At the DFT-HSE06 level, Sc2CI2 (R-3m) shows a computed bandgap energy of 0.76 eV.
At the r²SCAN+rVV10 level, orthorhombic Ti$_{6}$Cu$_{2}$Ag (Fmmm) (non-spin-polarized) shows a computed bandgap energy of 0.00 eV.
According to DFT-PBE, monoclinic LaHfNbO$_{6}$ (C2) has a computed bandgap energy of 3.76 eV.
At the DFT-HSE06 level, trigonal PbBi$_{4}$Te$_{7}$ (P-3m1) shows a computed bandgap energy of 0.87 eV. In experiments on PbBi4Te7 (P-3m1), the band gap is 0.2 eV.